Simulation summary

1. Hf3Zr2C5 in No. 139, (110) surface, 9.3 Å thick: HSE06 hybrid DFT (remark: doubtful: it includes the strain energy of another functional's geometry) γ_surf 1.8 J/m^2